First-principles data

ZnFe3N4 (P-43m); r²SCAN; volume per atom 10.9 Å3/atom